First-principles data

- rhombohedral Sb$_{2}$S$_{2}$Te (R3m): PBEsol+D3(BJ)-ATM computed smallest direct gap 0.496 eV
- orthorhombic Ag$_{2}$ZnI$_{4}$ (silver tetraiodozincate) (Pmn2$_{1}$), $\mathrm{Hg_{Zn}}$, 1 out of 4: evGW0@PBEsol computed widest gap near the Fermi level 3.143 eV, computed gap between filled and empty levels 3.143 eV
- α-Sr2VO4 (I4/mmm), Pt substituting for V, 1 in 5: r²SCAN density of states within about 0.4 eV of the Fermi level 0.176 states/eV per atom, spin polarisation near the Fermi level 99.39 %, net spin moment of the cell 4 μB, largest spin moment on one atom 0.827 μB
- rhombohedral PbMgF$_{6}$ (R$\bar{3}$), (11$\bar{2}$0) facet, 5.3 Å thin film: GGA-PBEsol surface energy 0.55 J/m²
- orthorhombic Ga$_{2}$NiSc (Cmcm): HSE computed band gap 0.00 eV
- tetragonal PbSe$_{2}$ (lead diselenide) (I4/mcm), $\mathrm{Be_{Pb}}$, 1 out of 8: HSEsol computed widest gap near the Fermi level 0.336 eV, computed gap between filled and empty levels 0.336 eV
- monoclinic Ni$_{2}$Zr$_{5}$ (C2/c), (1 0 0) facet, 7.6 Å thin film: r2SCAN+rVV10 work function 3.01 eV
- tetragonal ZnCoFe (I4mm), (1 0 0) facet, 11.4 Å thin film: GGA-PBEsol net moment 1.32 μB per atom
- wolframite-type nickel molybdate, $\mathrm{Ta_{Ni}}$, 1 out of 4: r²SCAN (remark: not the ground state; doubtful) net spin moment of the cell 3 μB, largest spin moment on one atom 1.578 μB
- orthorhombic Al$_{6}$GaInP$_{4}$As$_{4}$ (Imm2): LDA computed band gap 1.07 eV
- tetragonal AlGa$_{4}$Rh (I4/mcm), $\mathrm{Si_{Al}}$, 1 out of 4: BEEF-vdW (remark: doubtful) density of states within about 0.4 eV of the Fermi level 0.362 states/eV per atom
- trigonal Be$_{6}$SeS$_{5}$ (P31m): HSE06+D3 density 2.502 g/cm³, mean distance to the nearest neighbour 2.088 Å, lattice constant a 6.011 Å, lattice constant c 6.222 Å, mean distance from Se to its 4 nearest neighbours 2.227 Å, mean distance from S to its 4 nearest neighbours 2.103 Å
- InSb2O4Br (P4/mmm): LDA computed band gap 0.90 eV
- tetragonal Al$_{3}$Zn$_{4}$CuLa$_{2}$ (P$\bar{4}$m2), neutral $\mathrm{Cu_{Al}}$ (5-fold site), 30-atom supercell, elemental reference states: r²SCAN defect formation energy 0.66 eV
- BaMo2F8 (Immm), (010) surface, 4.2 Å film: GGA-PBEsol (remark: not the ground state) largest spin moment on one atom 1.875 μB
- orthorhombic Sn$_{2}$Pb$_{3}$S$_{5}$ (Immm), neutral $\mathrm{H_{i}}$, 30-atom supercell, elemental reference states: GGA-PBEsol defect formation energy 1.25 eV
- B2 ZnY (Pm$\bar{3}$m), $\mathrm{Ga_{Zn}}$, 1 out of 16: r²SCAN density of states within about 0.4 eV of the Fermi level 0.761 states/eV per atom
- triclinic Al$_{3}$CaGe (P1): GGA-PBEsol lattice constant a 4.148 Å, lattice constant b 4.366 Å, lattice constant c 6.292 Å
- Rb3KZn2Ge2 (Pm): HSE computed widest gap near the Fermi level 0.785 eV, computed gap between filled and empty levels 0.785 eV
- monoclinic GaIn$_{5}$As$_{2}$Sb$_{4}$ (Pm): r2SCAN+SOC density of states within about 0.4 eV of the Fermi level 0.476 states/eV per atom
- tetragonal Zr$_{2}$N (I4$_{1}$/amd), (1 0 1) facet, 8.1 Å thin film: vdW-DF (remark: doubtful: it includes the strain energy of another functional's geometry) surface energy 2.14 J/m²
- MgTi2Ga2 (P4/mbm), (101) surface, 9.2 Å film: GGA-PBEsol density of states within about 0.2 eV of the Fermi level 0.860 states/eV per atom
- RaSnF6 (R-3), (11-20) surface, 7.6 Å film: r²SCAN ionization potential 9.75 eV
- eta-Fe$_{5}$Si$_{3}$, $\mathrm{Pt_{Fe}}$ (15-fold site), 1 out of 20: r²SCAN density of states within about 0.4 eV of the Fermi level 0.613 states/eV per atom, spin polarisation near the Fermi level -56.47 %, net spin moment of the cell 35.6 μB, largest spin moment on one atom 2.368 μB